We ran optB88-vdW//rev-vdW-DF2 on SiH(CH3)3 adsorbed on Cu(111) (remark: the same calculation in rev-vdW-DF2 missed its lab check) and found that its adsorption energy ΔE_ads (exothermic negative) is -0.63 eV and its energy of formation from CH₄(g), SiH₄(g) and H₂(g) is 0.05 eV.
We ran DFT-HSE06 on an interstitial W atom in monoclinic HfO₂ (charge +3, spin 1/2, about C1 symmetry, nucleus: O with 1 W at 2.05 Å and 3 Hf at 2.17 to 2.19 Å, 2.05 Å from the atom with the most spin) and found that its ¹⁷O isotropic hyperfine coupling constant is -1.48 MHz, its electron–nuclear dipolar coupling constant T for ¹⁷O (A∥ = A_iso + 2T) is -7.67 MHz, its N↑ − N↓ in the atom's Voronoi cell is 0.058 electrons and its N_p↑ − N_p↓ in the atom's PAW sphere is 0.020 electrons.